Calculated properties

delafossite CuLaO2, Nb_La, 1 in 8 by r2SCAN (remark: doubtful: the moment doesn't fit the electron count, so bands are partly filled on this k-mesh) -> total magnetization of the cell 0.937 Bohr magnetons, maximum local spin moment 0.645 Bohr magnetons
Hf2BC3 in Imm2 by MACE-MPA-0 (machine-learned potential) -> GH 120.8 GPa, Hill-averaged Young's modulus 312.5 GPa, maximum phonon frequency at Γ (simulation cell) 1011 cm⁻¹, Poisson's ratio (Voigt–Reuss–Hill average) 0.293, polycrystalline longitudinal elastic wave velocity vl 5.819 km/s, aggregate shear-wave velocity VS 3.146 km/s
Ga8Te4Se3S in P1, neutral Te vacancy (site 1 of 4), 32-atom cell, from the pure elements by LDA (remark: doubtful: it includes the strain energy of another functional's geometry) -> E_f 2.6 eV
hexagonal Ti6RuAlC4 (titanium ruthenium aluminum carbide) in P-6m2, Ru_Ti^{0} (site 1 of 3), 48-atom cell by r2SCAN -> D(E) averaged from about 0.4 eV below to about 0.4 eV above EF 0.388 states/eV per atom